DFT results

* OH-covered m-HfO2(-111) (terminal hydroxyls: 2.3 nm⁻², bridging hydroxyls: 2.3 nm⁻²), reaction HfCp(NMe2)3 → Hf(C5H5)(NMe2)2* + NMe2* (HfCp(NMe2)3 = (cyclopentadienyl)tris(dimethylamido)hafnium), 1.31 nm² cell: optB88-vdW//r2SCAN+rVV10 (remark: not checked against measurements) reaction energy (from the separated reactants to the adsorbed products, with the surface annealed) -2.23 eV
* bare TiN(100), reaction Mo(CO)6 → Mo(CO)5* + CO* at a full inhibitor layer of octylphosphonic acid (bound by OctPO3H2 → PC8H18O3* + ½ H2; 5.0 per nm²), 1.78 nm² cell: r2SCAN+rVV10 (remark: not checked against measurements; a surface atom is drawn up, over an unknown barrier; from a constrained structure, not a true saddle) transition-state energy (relative to the separated reactants) 5.01 eV, activation barrier (from the adsorbed state) 5.56 eV, shift of the transition-state energy by the inhibitor (inhibited less uninhibited surface, each at its best site) 6.10 eV
* Cl-covered α-cristobalite SiO2(101) (Cl coverage 4.9 nm⁻²), tetrakis(ethylmethylamido)hafnium adsorbed, 1.63 nm² cell: ωB97M-V//r2SCAN+rVV10 (remark: not checked against measurements) molecular adsorption energy (negative if bound) -0.80 eV
* clean W(110), reaction [C5H14NSi]* + Y(MeCp)3 → MeCp* + [C5H14NSi]Y(MeCp)2* (Y(MeCp)3 = tris(methylcyclopentadienyl)yttrium) at a full inhibitor layer of (dimethylamino)trimethylsilane (bound by SiMe3(NMe2) → SiC5H14N* + ½ H2; 2.0 per nm²), 1.48 nm² cell: rev-vdW-DF2//r2SCAN+rVV10 (remark: not checked against measurements) reaction energy (from the separated reactants to the adsorbed products) 0.63 eV
* clean Cu(111), reaction Si(NCO)4 → Si(NCO)3* + NCO* at a full inhibitor layer of butanethiol (bound by BuSH → C4H9S* + ½ H2; 6.1 per nm²), 1.48 nm² cell, gas at 10 Pa: transition-state theory on optB88-vdW//r2SCAN+rVV10 (remark: not checked against measurements; from a constrained structure, not a true saddle; includes a rearrangement of the surface; the inhibitors move aside, over an unknown barrier; with estimated vibrations) log10 of the rate constant of the reaction from the adsorbed state in s⁻¹ (250 °C) -43.6
* clean Ru(0001), reaction [C6H5S]* + HfCp(NMe2)3 → NMe2* + [C6H5S]Hf(C5H5)(NMe2)2* (HfCp(NMe2)3 = (cyclopentadienyl)tris(dimethylamido)hafnium) at a full inhibitor layer of benzenethiol (bound by PhSH → C6H5S* + ½ H2; 1.9 per nm²), 1.57 nm² cell, gas at 10 Pa: transition-state theory on r2SCAN+rVV10 (remark: not checked against measurements; an unconfirmed saddle; the product can fall back, so it assumes a further step that takes 1 s; with estimated vibrations) log10 of the net rate per site in s⁻¹, ignoring competing reactions (150 °C) -20.1, log10 of the net rate per site in s⁻¹, ignoring competing reactions (250 °C) -19.0, log10 of the net rate per site in s⁻¹, ignoring competing reactions (350 °C) -19.2
* H-terminated Si0.5Ge0.5(100)-(2×1) (one H per dimer atom), reaction Si-H* + B2H6 → Si-B2H5* + H2, 1.22 nm² cell: ωB97M-V//r2SCAN+rVV10 (remark: r2SCAN+rVV10 missed its lab check on barriers; an approximate top, which may be no true saddle; one random arrangement of the alloy) activation barrier (from the adsorbed state) 1.92 eV, transition-state energy (relative to the separated reactants) 1.65 eV